{"formula": "CuAg3Mo2Te8", "sg": "F222", "xc": "r2SCAN+rVV10", "average distance between Ag and its 6 nearest neighbours [Å]": 2.832}
{"formula": "RuIr", "sg": "I41/amd", "case": "Ni substituting for Ir, 1 in 16", "xc": "r²SCAN", "D(E) averaged from about 0.4 eV below to about 0.4 eV above EF [states/eV per atom]": 0.978}
{"formula": "AuSnAs", "sg": "C2", "case": "(100)-oriented surface, 16.7 Å slab", "xc": "OFR2", "remark": "doubtful: it includes the strain energy of another functional's geometry", "E_surf [J m⁻²]": 0.49}
{"formula": "TaNi4P2", "sg": "P42/mnm", "case": "(001)-oriented surface, 7.0 Å slab", "xc": "r2SCAN+rVV10", "D(E) averaged from about 0.2 eV below to about 0.2 eV above EF [states/eV per atom]": 0.717}